DFT results

r²SCAN+rVV10 run on tetragonal BeCu2GeTe4 [I-4, tetragonal] finished: mass density = 5.92 g/cm3, formation energy ΔEcp relative to the most competing phases = 10 meV atom⁻¹, atomization energy per atom = 3.47 eV per atom
r²SCAN+U run on tetragonal Ba2GeO4 [I4/mmm, tetragonal] finished: volume = 14.9 Å^3/atom
DFT (r2SCAN) run on β-AlNaO2 finished: r2SCAN high-frequency relative permittivity = 2.50
RPBE run on NbSi [Cmcm], (111) surface (remark: on (111), next to Nb and Si) finished: RPBE activation energy for N2* dissociation = 2.41 eV, RPBE energy barrier for dissociative chemisorption of N2(g) = 2.13 eV, RPBE dissociative adsorption energy of N2 (adjacent fragments) = 0.14 eV, N2 dissociation TS energy (RPBE) = 2.126 eV
DFT (r2SCAN) run on monoclinic BiO2 [C2/c, monoclinic] finished: energy separation between the CBM and the opposite-spin conduction band edge = 0.00 eV, CB to CB+1 separation ΔE at the CBM k-point = 1.33 eV, minimum splitting between the top two valence bands near the VBM = 0.15 eV, smallest principal effective mass of holes = 1.27 m_e, mh* along the heaviest direction = 4.59 m_e, magnitude of the exchange splitting of the valence band edge = 0.00 eV
DFT (r2SCAN) run on monoclinic Ca2P2S6 [P2_1/c, monoclinic] finished: formation energy = -1.25 eV per atom
r²SCAN+rVV10 run on orthorhombic CGeV3 [Cmcm, orthorhombic] finished: bulk modulus = 217 GPa
DFT (r2SCAN) run on tetragonal Al6MoZr(111) slab [P4/mmm, tetragonal] finished: specific surface energy = 1.63 J m-2